{"compound": "amorphous 2:3:1 indium-gallium-zinc oxide", "system": "O vacancy with one H 2.3 Å away (charge 0; as H on metal; the missing O was bonded to 2 In and 1 Ga; the metals nearest to the vacant site are Ga at 1.6 Å, In at 1.9 Å, In at 3.3 Å, In at 3.4 Å and Ga at 3.6 Å)", "method": "HSE06 on r2SCAN geometries", "remark": "not checked against measurements; a learned potential made the glass; this form is never the stable one in HSE06", "rms EPR linewidth ΔB_rms (whole pattern, In, Ga and H hyperfine structure) [mT]": 214.0, "square root of the second central moment of the full EPR spectrum due to In, Ga and H hyperfine interactions without the nucleus contributing most [mT]": 37.8, "spin PR (fraction of the ~170-atom supercell)": 0.041}